Simulation summary

a single Pt adatom on Ru(0001) under 3% of biaxial compression by r²SCAN+rVV10 -> shortest interatomic distance to Ru at the equilibrium adsorption site (lowest in energy) 2.54 angstrom, perpendicular height over the clean surface's highest atom, in the most favorable site 2.03 angstrom, net Bader charge at the lowest-energy adsorption site -0.37 e, magnitude of the adatom's Hirshfeld magnetic moment (spin only) at the lowest-energy site 0.00 μ_B, ΔE_hcp-fcc -0.112 eV